Simulation summary

At the HSE level, MnCaBa₂N₄ in Pbca, #61 shows a magnitude of the largest Mn magnetic moment within atomic spheres of 0.91 μ_B.
According to r²SCAN, Ga₃RuSc₃ in C2/m, #12 has a mean atomic volume of 19 A^3/atom.